First-principles data

At the r2SCAN on r2SCAN+rVV10 geometries level, an I atom (in HfI2; bonded to Hf) of the adsorbed product of the step O-H* + O-HfI3* → (O)2HfI2* + HI (earlier: HfI4 binds at O-H and loses I as HI) on hydroxylated monoclinic HfO2(-111), with 2.3 terminal OH and 2.3 bridging OH per nm² (coverage 0.76 per nm²) (remark: the product may have lower forms) shows a ground-state QTAIM charge of I of -0.59 e, a Bader charge on I in the core-hole state, including the charge of the hole of 0.14 e and a screening electrons gained by the adsorbate with the core hole (Bader count, which overstates charge transfer) of 0.23.
According to r2SCAN on r2SCAN+rVV10 geometries, an I atom (bonded to 3 Ru of the surface; one of 4 alike) of reacted SiI4 (split into Si (on Ru) and 4 × I (on Ru)) on Ru(0001) (clean surface) (coverage = 0.99/nm2) (remark: other products may be lower) has a ground-state QTAIM charge of I of -0.19 e, a Bader charge on I in the core-hole state, including the charge of the hole of 0.06 e, a screening electrons gained by the adsorbate with the core hole (Bader count, which overstates charge transfer) of 0.82 and a full span of initial-state I 3d5/2 XPS shifts within the set of like atoms (highest − lowest) of 0.19 eV.
At the r2SCAN on r2SCAN+rVV10 geometries level, an I atom (bonded to Co and Si of the surface) of reacted HI (split into I (on Co and Si) and H (on Co)) on clean Si-Co-Si trilayer-terminated CoSi2(111) (coverage = 0.91/nm2) (remark: other products may be lower) shows a ground-state QTAIM charge of I of -0.28 e, a Bader charge on I in the core-hole state, including the charge of the hole of 0.07 e and a screening electrons gained by the adsorbate with the core hole (Bader count, which overstates charge transfer) of 0.65.
At the r2SCAN on r2SCAN+rVV10 geometries level, an I atom (bonded to 3 W of the surface; one of 2 alike) of reacted SiH2I2 (split into SiH2 (on W) and 2 × I (on W)) on bare W(110) (coverage 0.88 per nm²) (remark: other products may be lower) shows a ground-state QTAIM charge of I of -0.38 e, a Bader charge on I in the core-hole state, including the charge of the hole of -0.06 e and a screening electrons gained by the adsorbate with the core hole (Bader count, which overstates charge transfer) of 0.75.